Task: estimate the ωB97M-V//PBE0-D3(BJ) in PySCF result for the gas-phase reaction B(iBu)Cl2 → BHCl2 + Me2C=CH2 (remark: this method missed its lab check).
Answer: HTS − H_reactants at 298 K, single step 135.0 kJ/mol

Q: What does PBE0-D3(BJ)//ωB97X-D3(BJ) give for the gas-phase reaction Hf(CH3)2Cp2 + Si(OH)(NH2)3 → Hf(OSi(NH2)3)(CH3)Cp2 + CH4 (second reactant: a molecular model of a silanol on nitride; surface modeled: silicon nitride) (remark: not checked against measurements)?
A: The ΔH‡ (298 K, singlet path, vs. separated reactants) is 5.0 kJ/mol.